{"compound": "reaction cyclo[C(C(C)(CH2))CCC(CH2)CHCH]* → cyclo[C(CC)CCC(CH2)CHCH]* + CH2* on Ru(10-15)", "method": "r2SCAN+rVV10//rev-vdW-DF2", "remark": "the same calculation in rev-vdW-DF2 missed its lab check", "activation energy from the adsorbed reactant [eV]": 1.46}